Computed values

r2SCAN+U run on perovskite ytterbium orthochromite finished: nearest neighbours (Cr–O) = 1.98 Å, nearest neighbours (Yb–O) = 2.21 Å
DFT (r2SCAN) run on Ru3Pt (P-6m2) finished: nearest neighbours (Ru–Ru) = 2.59 Å, nearest neighbours (Pt–Pt) = 2.72 Å
DFT (r2SCAN) run on Sc6Ir5Al (Immm) finished: nearest neighbours (Sc–Ir) = 2.77 Å, nearest neighbours (Sc–Al) = 2.83 Å
r2SCAN+U run on Fr6NiSi2O8 (P-1) finished: nearest neighbours (Si–O) = 1.63 Å, nearest neighbours (Ni–O) = 1.91 Å, nearest neighbours (Fr–O) = 2.93 Å
DFT (r2SCAN) run on LaHg2 (P6/mmm) finished: nearest neighbours (Hg–Hg) = 2.90 Å, nearest neighbours (La–Hg) = 3.42 Å
DFT (r2SCAN) run on MgCrSe2 (P4/mmm) finished: nearest neighbours (Cr–Se) = 2.70 Å, nearest neighbours (Mg–Se) = 2.70 Å
DFT (r2SCAN) run on Ru5Ir7 (Cm) finished: nearest neighbours (Ru–Ir) = 2.66 Å, nearest neighbours (Ru–Ru) = 2.66 Å, nearest neighbours (Ir–Ir) = 2.69 Å
DFT (r2SCAN) run on MgPdPtAl (F-43m) finished: nearest neighbours (Mg–Pd) = 2.68 Å, nearest neighbours (Pd–Al) = 2.68 Å, nearest neighbours (Pt–Al) = 2.68 Å
DFT (r2SCAN) run on Gd2ThP3 (Immm) finished: nearest neighbours (Gd–P) = 2.88 Å, nearest neighbours (Th–P) = 2.90 Å
DFT (r2SCAN) run on La3NiRh (C2/m) finished: nearest neighbours (Ni–Ni) = 2.58 Å, nearest neighbours (La–Ni) = 2.83 Å, nearest neighbours (La–Rh) = 2.84 Å
DFT (r2SCAN) run on Pd6AgZn (P4/mmm) finished: nearest neighbours (Pd–Pd) = 2.71 Å, nearest neighbours (Pd–Zn) = 2.71 Å, nearest neighbours (Pd–Ag) = 2.79 Å
r2SCAN+rVV10 run on K2In2As3 (P2_1/c) finished: nearest neighbours (As–As) = 2.49 Å, nearest neighbours (In–As) = 2.62 Å, nearest neighbours (K–As) = 3.16 Å, nearest neighbours (K–In) = 3.38 Å
r2SCAN+rVV10 run on RbK2InSb2 (Ibam) finished: nearest neighbours (In–Sb) = 2.91 Å, nearest neighbours (K–Sb) = 3.48 Å, nearest neighbours (Rb–Sb) = 3.66 Å
r2SCAN+U run on BiCrO3 (R-3c) finished: nearest neighbours (Cr–O) = 1.98 Å, nearest neighbours (Bi–O) = 2.33 Å
DFT (r2SCAN) run on YCoNiSi2 (I-4m2) finished: nearest neighbours (Co–Si) = 2.28 Å, nearest neighbours (Ni–Si) = 2.28 Å, nearest neighbours (Y–Si) = 3.04 Å
r2SCAN+rVV10 run on HgCdF2 (R-3m) finished: nearest neighbours (Cd–F) = 2.24 Å, nearest neighbours (Hg–F) = 3.04 Å
r2SCAN+U run on CrCmO3 (Pnma) finished: nearest neighbours (Cr–O) = 1.98 Å, nearest neighbours (Cm–O) = 2.33 Å
DFT (r2SCAN) run on Ag4In3Sn2 (C2/m) finished: nearest neighbours (Ag–Ag) = 2.75 Å, nearest neighbours (Ag–In) = 2.81 Å, nearest neighbours (Ag–Sn) = 2.92 Å
DFT (r2SCAN) run on Ca2ZnMoO6 (P21/c) finished: nearest neighbours (Mo–O) = 1.92 Å, nearest neighbours (Zn–O) = 2.07 Å, nearest neighbours (Ca–O) = 2.32 Å
r2SCAN+U run on Na2Ce3Br8 (P1) finished: nearest neighbours (Na–Br) = 2.87 Å, nearest neighbours (Ce–Br) = 3.01 Å
DFT (r2SCAN) run on YAgAu2 (Fm-3m) finished: nearest neighbours (Ag–Au) = 2.97 Å, nearest neighbours (Y–Au) = 2.97 Å
DFT (r2SCAN) run on Co3Sn2Se2 (R-3m) finished: nearest neighbours (Co–Se) = 2.26 Å, nearest neighbours (Co–Sn) = 2.71 Å
DFT (r2SCAN) run on Zr3InS (C2/m) finished: nearest neighbours (Zr–S) = 2.52 Å, nearest neighbours (In–In) = 2.76 Å
DFT (r2SCAN) run on CaAu2Zn10 (Fmmm) finished: nearest neighbours (Zn–Zn) = 2.54 Å, nearest neighbours (Au–Zn) = 2.65 Å, nearest neighbours (Ca–Zn) = 3.16 Å